Y3MgIn2 (space group Cmmm) | DFT-r2SCAN | E$_f$ -0.49 eV atom⁻¹
cubic PdMoHf$_2$ (space group Fm$\bar{3}$m, cubic) | DFT-r2SCAN | E$_f$ -0.41 eV atom⁻¹
YCoGa2 (space group Cmmm) | r2SCAN+rVV10 | E$_f$ -0.55 eV atom⁻¹
chalcopyrite MgSiP$_2$ | HSEsol | E$_f$ -0.49 eV atom⁻¹
AgSbSe (space group Pnma) | r2SCAN+rVV10 | E$_f$ -0.09 eV atom⁻¹
CuMgV<sub>2</sub>O<sub>7</sub> (space group P2/c, No. 13) | r2SCAN+U | E$_f$ -2.23 eV atom⁻¹
monoclinic Li$_2$MnVP$_2$O$_8$ (space group P2$_1$/m, monoclinic) | DFT-r2SCAN | E$_f$ -2.46 eV atom⁻¹
cubic TcTlO$_3$ (space group Pm$\bar{3}$m, cubic) | DFT-r2SCAN | E$_f$ -1.27 eV atom⁻¹
hexagonal TaHf$_2$B$_6$ (space group P6/mmm, hexagonal) | DFT-r2SCAN | E$_f$ -0.95 eV atom⁻¹
monoclinic Hf$_4$S (space group P2/c, monoclinic) | DFT-r2SCAN | E$_f$ -0.62 eV atom⁻¹
tetragonal CuPd$_3$Zr$_2$ (space group P4mm, tetragonal) | DFT-r2SCAN | E$_f$ -0.67 eV atom⁻¹
orthorhombic ZnHf$_2$N (space group Cmcm, orthorhombic) | DFT-r2SCAN | E$_f$ -1.12 eV atom⁻¹
double perovskite OsInSr$_2$O$_6$ | DFT-r2SCAN | E$_f$ -2.23 eV atom⁻¹
tetragonal Pd$_4$Li$_3$ (space group I4/mmm, tetragonal) | r2SCAN+rVV10 | E$_f$ -0.31 eV atom⁻¹
orthorhombic Mo$_5$Ta$_6$Hf (space group Immm, orthorhombic) | DFT-r2SCAN | E$_f$ -0.12 eV atom⁻¹
hexagonal ZnBaSiO$_4$ (space group P6$_3$, hexagonal) | r2SCAN+rVV10 | E$_f$ -2.83 eV atom⁻¹